First-principles data

| Compound | Symmetry | Method | Drude plasma energy (mean over directions) [eV] | Drude plasma energy (in the basal plane) [eV] | Drude plasma energy (along c) [eV] | Resistivity times mean free path, ρλ (mean over directions) [10⁻¹⁶ Ω m²] | Resistivity times mean free path, ρλ (in the basal plane) [10⁻¹⁶ Ω m²] | Resistivity times mean free path, ρλ (along c) [10⁻¹⁶ Ω m²] |
|---|---|---|---|---|---|---|---|---|
| PtAu | P4/mmm, No. 123 | DFT-PBE | 6.871 | 7.082 | 6.427 | 7.588 | 6.968 | 9.233 |